DFT results

Task: estimate the r2SCAN result for Ca2Pd3CuSn4 (space group P-4m2).
Answer: mean Bader basin volume V_Bader of Ca 15.2 Å3, mean Bader basin volume V_Bader of Pd 24.5 Å3, mean Bader basin volume V_Bader of Cu 17.9 Å3 and mean Bader basin volume V_Bader of Sn 24.6 Å3

Q: What does r²SCAN+rVV10 give for BiPoCl (space group P3m1)?
A: The mean Bader basin volume V_Bader of Bi is 27.4 Å3, the mean Bader basin volume V_Bader of Po is 41.7 Å3 and the mean Bader basin volume V_Bader of Cl is 31.5 Å3.

Task: estimate the r2SCAN result for Ti20Se19 (space group P1).
Answer: mean Bader basin volume V_Bader of Ti 11.9 Å3 and mean Bader basin volume V_Bader of Se 24.2 Å3

Q: What does r²SCAN+rVV10 give for C2HO2Br3 (space group C2/c)?
A: The mean Bader basin volume V_Bader of C is 6.1 Å3, the mean Bader basin volume V_Bader of H is 1.4 Å3, the mean Bader basin volume V_Bader of O is 16.2 Å3 and the mean Bader basin volume V_Bader of Br is 34.3 Å3.

Task: estimate the r2SCAN result for CrRh2 (space group Cmcm).
Answer: mean Bader basin volume V_Bader of Cr 10.0 Å3 and mean Bader basin volume V_Bader of Rh 15.3 Å3

Task: estimate the r²SCAN+U result for rosiaite-type MnSb2O6.
Answer: mean Bader basin volume V_Bader of Mn 10.7 Å3, mean Bader basin volume V_Bader of Sb 9.0 Å3 and mean Bader basin volume V_Bader of O 13.5 Å3

Q: What does r²SCAN+rVV10 give for PtSe2Br2 (space group C2/m)?
A: The mean Bader basin volume V_Bader of Pt is 17.4 Å3, the mean Bader basin volume V_Bader of Se is 21.9 Å3 and the mean Bader basin volume V_Bader of Br is 31.1 Å3.

Q: What does r2SCAN give for Cr2S3 (space group P-31c)?
A: The mean Bader basin volume V_Bader of Cr is 9.5 Å3 and the mean Bader basin volume V_Bader of S is 22.5 Å3.

Task: estimate the r2SCAN result for KCdB3O6 (space group C2/c).
Answer: mean Bader basin volume V_Bader of K 19.7 Å3, mean Bader basin volume V_Bader of Cd 16.4 Å3, mean Bader basin volume V_Bader of B 1.6 Å3 and mean Bader basin volume V_Bader of O 16.9 Å3

Task: estimate the r2SCAN result for TiTa3Nb6 (space group P21/m).
Answer: mean Bader basin volume V_Bader of Ti 12.3 Å3, mean Bader basin volume V_Bader of Ta 19.1 Å3 and mean Bader basin volume V_Bader of Nb 18.3 Å3

Task: estimate the r²SCAN+rVV10 result for Cs2GeI2Cl4 (space group I4/mmm).
Answer: mean Bader basin volume V_Bader of Cs 37.4 Å3, mean Bader basin volume V_Bader of Ge 10.7 Å3, mean Bader basin volume V_Bader of I 44.2 Å3 and mean Bader basin volume V_Bader of Cl 30.5 Å3

Q: What does r2SCAN give for RbPaN2 (space group R-3m)?
A: The mean Bader basin volume V_Bader of Rb is 24.9 Å3, the mean Bader basin volume V_Bader of Pa is 17.6 Å3 and the mean Bader basin volume V_Bader of N is 16.6 Å3.

Q: What does r2SCAN give for La3Zn4Sn4 (space group Immm)?
A: The mean Bader basin volume V_Bader of La is 25.1 Å3, the mean Bader basin volume V_Bader of Zn is 19.8 Å3 and the mean Bader basin volume V_Bader of Sn is 29.8 Å3.

Q: What does r2SCAN give for Na2Ba4Mo2O11 (space group Amm2)?
A: The mean Bader basin volume V_Bader of Na is 8.2 Å3, the mean Bader basin volume V_Bader of Ba is 23.7 Å3, the mean Bader basin volume V_Bader of Mo is 9.1 Å3 and the mean Bader basin volume V_Bader of O is 15.1 Å3.

Task: estimate the r2SCAN result for SrInSn4 (space group F-43m).
Answer: mean Bader basin volume V_Bader of Sr 21.5 Å3, mean Bader basin volume V_Bader of In 31.6 Å3 and mean Bader basin volume V_Bader of Sn 30.9 Å3

Q: What does r2SCAN give for ordered LaMg0.5Zn1.5 (space group P-3m1)?
A: The mean Bader basin volume V_Bader of La is 24.7 Å3, the mean Bader basin volume V_Bader of Mg is 8.7 Å3 and the mean Bader basin volume V_Bader of Zn is 28.2 Å3.

Q: What does r2SCAN give for Sc3Al3C2O5 (space group P63/mmc)?
A: The mean Bader basin volume V_Bader of Sc is 8.6 Å3, the mean Bader basin volume V_Bader of Al is 3.9 Å3, the mean Bader basin volume V_Bader of C is 19.3 Å3 and the mean Bader basin volume V_Bader of O is 13.7 Å3.

Task: estimate the r2SCAN result for Sc8Ru2Pd (space group Imm2).
Answer: mean Bader basin volume V_Bader of Sc 13.4 Å3, mean Bader basin volume V_Bader of Ru 39.6 Å3 and mean Bader basin volume V_Bader of Pd 37.2 Å3

Q: What does r2SCAN give for TlCeF5 (space group Immm)?
A: The mean Bader basin volume V_Bader of Tl is 32.2 Å3, the mean Bader basin volume V_Bader of Ce is 16.1 Å3 and the mean Bader basin volume V_Bader of F is 18.2 Å3.

Task: estimate the r2SCAN result for Tl2BaP4O12 (space group I-4).
Answer: mean Bader basin volume V_Bader of Tl 29.7 Å3, mean Bader basin volume V_Bader of Ba 23.1 Å3, mean Bader basin volume V_Bader of P 3.0 Å3 and mean Bader basin volume V_Bader of O 16.8 Å3

Q: What does r2SCAN give for MgRhZn6 (space group P6/mmm)?
A: The mean Bader basin volume V_Bader of Mg is 5.8 Å3, the mean Bader basin volume V_Bader of Rh is 20.1 Å3 and the mean Bader basin volume V_Bader of Zn is 15.4 Å3.

Q: What does r2SCAN give for Na3Am2(BO3)3 (space group Amm2)?
A: The mean Bader basin volume V_Bader of Na is 8.8 Å3, the mean Bader basin volume V_Bader of Am is 16.7 Å3, the mean Bader basin volume V_Bader of B is 1.7 Å3 and the mean Bader basin volume V_Bader of O is 15.3 Å3.

Q: What does r²SCAN+rVV10 give for Sr2InGaN (space group P2_1/m)?
A: The mean Bader basin volume V_Bader of Sr is 20.6 Å3, the mean Bader basin volume V_Bader of In is 42.7 Å3, the mean Bader basin volume V_Bader of Ga is 24.5 Å3 and the mean Bader basin volume V_Bader of N is 19.7 Å3.

Q: What does r2SCAN give for Ti2Pt2Ag (space group P4/mbm)?
A: The mean Bader basin volume V_Bader of Ti is 9.8 Å3, the mean Bader basin volume V_Bader of Pt is 21.9 Å3 and the mean Bader basin volume V_Bader of Ag is 19.1 Å3.